First-principles data

AgSn2Te3 in Immm, No. 71, +1% uniaxial deformation along [010]; r²SCAN; volume 29 Å³ per atom